When the aqueous reaction H2O + SiF2(OH)(SiH3) → SiF2(OH)2 + SiH4 (undissociated molecules at 1 mol/L in pure water, no explicit solvent) is calculated with r2SCAN-D4/SMD//B3LYP-D4 (remark: checked against only a few measurements), the Gibbs free energy of reaction at 25 °C is -122.1 kJ/mol.
We ran PBE0-D3(BJ)/SMD//B3LYP-D4 on the CH3C(O)OOH + SiHF2(GeH3) reaction yielding CH3COOH + SiHF2(OGeH3) in water (1 M undissociated species in pure water, implicit solvent only) (remark: checked against only a few measurements) and found that its Gibbs free energy of reaction at 25 °C is -460.5 kJ/mol.
When the aqueous reaction H2O2 + Y(OH)2(OYF(OH)(H2O))(H2O) → YF(OH)(OOH)(H2O) + Y(OH)3(H2O) (undissociated molecules at 1 mol/L in pure water, no explicit solvent) is calculated with LC-ωPBE-D3(BJ)/SMD//B3LYP-D4 (remark: checked against only a few measurements), the Gibbs free energy of reaction at 25 °C is 32.1 kJ/mol.
When the aqueous reaction HF + Y(OH)2(OYF2(H2O))(H2O) → YF3(H2O) + Y(OH)3(H2O) (undissociated molecules at 1 mol/L in pure water, no explicit solvent) is calculated with LC-ωPBE-D3(BJ)/SMD//B3LYP-D4 (remark: checked against only a few measurements; the continuum hydrates HF too weakly), the Gibbs free energy of reaction at 25 °C is -34.5 kJ/mol.
We ran r2SCAN-D4/SMD//B3LYP-D4 on the HF + InCl2(PH2)(H2O) reaction yielding PH3 + InFCl2(H2O) in water (1 M undissociated species in pure water, implicit solvent only) (remark: checked against only a few measurements; the continuum hydrates HF too weakly) and found that its Gibbs free energy of reaction at 25 °C is -4.0 kJ/mol.
When the aqueous reaction CH3C(O)OOH + SiF3(SnH3) → CH3COOH + SiF3(OSnH3) (undissociated molecules at 1 mol/L in pure water, no explicit solvent) is calculated with LC-ωPBE-D3(BJ)/SMD//B3LYP-D4 (remark: checked against only a few measurements), the Gibbs free energy of reaction at 25 °C is -473.0 kJ/mol.
When the H2O2 + GeH4 reaction yielding H2O + GeH3(OH) in water (1 M undissociated species in pure water, implicit solvent only) is calculated with DLPNO-CCSD(T)/CBS//B3LYP-D4 plus ωB97M-V/SMD solvation (remark: checked against only a few measurements), the Gibbs free energy of reaction at 25 °C is -365.7 kJ/mol.
We ran LC-ωPBE-D3(BJ)/SMD//B3LYP-D4 on the aqueous reaction Si(NH2)2(SiH3)(NHSiH3) + H3PO4 → SiH3(NH2) + Si(NH2)2(SiH3)(OP(O)(OH)2) (undissociated molecules at 1 mol/L in pure water, no explicit solvent) (remark: checked against only a few measurements) and found that its Gibbs free energy of reaction at 25 °C is -65.0 kJ/mol.
When the SiF3(CH2SiH3) + H2O reaction yielding SiH3(CH3) + SiF3(OH) in water (1 M undissociated species in pure water, implicit solvent only) is calculated with DLPNO-CCSD(T)/CBS//B3LYP-D4 plus ωB97M-V/SMD solvation (remark: checked against only a few measurements), the Gibbs free energy of reaction at 25 °C is -84.2 kJ/mol.
When the H2O2 + GeH(GeH3)3 reaction yielding H2O + Ge(OH)(GeH3)3 in water (1 M undissociated species in pure water, implicit solvent only) is calculated with r2SCAN-D4/SMD//B3LYP-D4 (remark: checked against only a few measurements), the Gibbs free energy of reaction at 25 °C is -345.5 kJ/mol.
When the aqueous reaction SiF3(N(SiH3)2) + H3PO4 → SiF3(OP(O)(OH)2) + SiH3(NHSiH3) (1 M undissociated species in pure water, implicit solvent only) is calculated with DLPNO-CCSD(T)/CBS//B3LYP-D4 plus ωB97M-V/SMD solvation (remark: checked against only a few measurements), the Gibbs free energy of reaction at 25 °C is -16.5 kJ/mol.
When the conversion of H3PO4 and GaCl2(AsH2)(H2O) to P(O)(OH)2(OGaCl2(H2O)) and AsH3 in aqueous medium (1 M undissociated species in pure water, implicit solvent only) is calculated with ωB97M-V/C-PCM//B3LYP-D4 (remark: checked against only a few measurements), the Gibbs free energy of reaction at 25 °C is -32.0 kJ/mol.